surface-bound SiF<sub>3</sub>CH<sub>3</sub> on (10-11)-oriented hexagonal MoSi<sub>2</sub> with silicon termination / optB88-vdW//rev-vdW-DF2 (remark: the same calculation in rev-vdW-DF2 missed its lab check on binding energies) / harmonic free energy of adsorption at 10 Pa and 200 °C: 0.73 eV / harmonic free energy of adsorption at 10 Pa and 300 °C: 0.95 eV / harmonic free energy of adsorption at 10 Pa and 400 °C: 1.17 eV
ZrCl<sub>4</sub> adsorbed on Ru(0001) bearing a monolayer H overlayer in fcc hollows, undissociated, 0.99 molecules/nm² / r2SCAN+rVV10 (remark: not checked against measurements) / E<sub>ad</sub> (negative values indicate attraction to the surface): -0.51 eV
amorphous oxide of In and Zn in the atomic ratio 1:2, Zn atom (bonded to 5 O; 3.36 Å from the defect) at an O vacancy (charge +2; the missing O was bonded to 3 In and 2 Zn; nearest metals Zn at 2.2 Å, In at 2.4 Å, In at 2.4 Å, Zn at 2.4 Å and In at 2.6 Å) / LAK on r2SCAN geometries (remark: such values missed their lab check; a learned potential made the glass) / ⁶⁷Zn NQCC (C_Q): 17.5 MHz
bare C54-TiSi2(001), inhibitor layer of bis(dimethylamino)dimethylsilane (bound by SiMe2(NMe2)2 → SiC4H12N* + C2H6N*), 1.57 nm² cell, 0.6 molecules per nm² / r2SCAN+rVV10 (remark: the slab has a lower form) / work function φ: 3.25 eV
H-terminated Si(001)-(2×1), band of the wag of SiH2 bonded to two Si (2 modes per cell) at the reacting site before the step H* + H* → H2(g) (with one atom from each of two neighbouring top atoms that aren't dimerised (SiH-H and SiH-H); each site atom also has an outer H), 2.4 nm² per periodic cell / PBEsol (remark: not checked against measurements) / IR intensity per cell from the dynamic dipole normal to the surface: 0.0 km/mol
IGZO [P2/m, monoclinic], oxygen self-interstitial (O<sub>i</sub>), Ga and Zn ordered in rows, charge +1, spin 1/2, about Cs symmetry, nucleus: In with 6 O at 2.09 to 2.27 Å, 2.99 Å from the atom with the most spin, mean of 2 alike / DD-PBE0 on HSE06 geometries (remark: the state is in doubt; the isotropic part lacks core polarization) / isotropic part of the ¹¹⁵In hyperfine interaction: -63.0 MHz / anisotropic ¹¹⁵In hyperfine interaction constant b (A∥ = a + 2b): 6.37 MHz
the gas-phase dissociative electron attachment e⁻ + NbF5 → NbF4 + F⁻ / CCSD(T)//ωB97X-D3(BJ) (remark: not checked against measurements) / thermochemical threshold at 0 K: 1.98 eV
the reaction CH3CH2CH2CH* → CH3CH2CH2C* + H* on Si-terminated tetragonal WSi2(112) / RPBE//rev-vdW-DF2 / forward activation barrier from the adsorbed reactant: 0.80 eV